Simulation summary

1. α-cristobalite SiO2(101) with 4.9 Q3 silanols (single Si-OH) per nm², reaction O-VOCl2* + NH3 → O-VOCl(NH2)* + HCl (co-reactant's ligand exchange; following O-H* + VOCl3 → O-VOCl2* + HCl; the grafted V is bonded to one O of the surface), surface cell area 1.63 nm²: transition-state theory on HSE06-D3(BJ)//r2SCAN+rVV10 (remark: r2SCAN+rVV10 missed its lab check on barriers; the products lie above the transition state) log k (base 10, s⁻¹) referenced to the adsorbed state, T = 300 °C 5.3, log k (base 10, s⁻¹) referenced to the adsorbed state, T = 400 °C 6.4
2. gallium(III) arsenide (GaAs), tellurium–nitrogen complex (Te_As–N_As), charge +1, Cs symmetry, local vibrational mode: the highest of 3, mainly a stretch of Ga-N: r²SCAN fractional contribution of the defect's nitrogen atom to the kinetic energy of the mode 0.94, squared amplitude of the normalized mass-weighted eigenvector on a Ga atom 2.03 Å from the defect N 0.04, angle of the mode eigenvector to a ⟨111⟩ axis at the defect's nitrogen atom 10 °